{"formula": "geikielite (MgTiO3)", "case": "Be_Mg defect, 1-in-8 replacement", "xc": "PBEsol+DMFT", "largest long-lived d-shell local moment in the paramagnetic state [Bohr magnetons]": 0.038, "instantaneous d-shell moment (maximum over sites) [Bohr magnetons]": 1.179}